Computed values

Ga7Ir3 [Im-3m, no. 229] by r2SCAN => Ir–Ga nearest-neighbor distance 2.53 Å
MnCsTe2 [C2/m, no. 12] by r²SCAN+rVV10 => Mn–Te nearest-neighbor distance 2.71 Å, Cs–Mn nearest-neighbor distance 3.76 Å
Ca3AuIn3Ge2 [P-62m] by r2SCAN => In–Ge nearest-neighbor distance 2.83 Å, Au–In nearest-neighbor distance 2.90 Å, Ca–Au nearest-neighbor distance 3.08 Å
Np3PbK2S8 [R3m, no. 160] by r²SCAN+rVV10 => Np–S nearest-neighbor distance 2.63 Å, Pb–S nearest-neighbor distance 2.72 Å, K–S nearest-neighbor distance 3.01 Å
Rh3PdAl4 [P4/mmm] by r2SCAN => Rh–Al nearest-neighbor distance 2.58 Å, Pd–Al nearest-neighbor distance 2.65 Å
K3CeY2Se6 [C2/m] by r²SCAN+rVV10 => Y–Se nearest-neighbor distance 2.89 Å, Ce–Se nearest-neighbor distance 2.97 Å, K–Se nearest-neighbor distance 3.24 Å
ZrMnO3 [P63cm, no. 185] by r²SCAN+U => Mn–O nearest-neighbor distance 2.06 Å, Zr–O nearest-neighbor distance 2.07 Å
Al2CuNi3Ti2 [P3m1, no. 156] by r2SCAN => Ni–Al nearest-neighbor distance 2.37 Å, Cu–Al nearest-neighbor distance 2.45 Å, Ti–Ni nearest-neighbor distance 2.49 Å
C12H10Co2O11S2 [C2/c] by r²SCAN+rVV10 => H–O nearest-neighbor distance 0.97 Å, H–C nearest-neighbor distance 1.08 Å, C–O nearest-neighbor distance 1.26 Å, closest C–C contact distance 1.38 Å, C–S nearest-neighbor distance 1.71 Å, Co–O nearest-neighbor distance 2.00 Å
Ir4La8Ba [C2/m, no. 12] by r2SCAN => La–Ir nearest-neighbor distance 2.88 Å, Ba–La nearest-neighbor distance 4.27 Å
C4H6N4O4 [P-1, no. 2] by r²SCAN+rVV10 => H–N nearest-neighbor distance 1.01 Å, C–H nearest-neighbor distance 1.08 Å, C–O nearest-neighbor distance 1.22 Å, O–N nearest-neighbor distance 1.25 Å, C–N nearest-neighbor distance 1.32 Å
C22H14N2 [P-1, no. 2] by r²SCAN+rVV10 => C–H nearest-neighbor distance 1.08 Å, closest C–C contact distance 1.21 Å, C–N nearest-neighbor distance 1.34 Å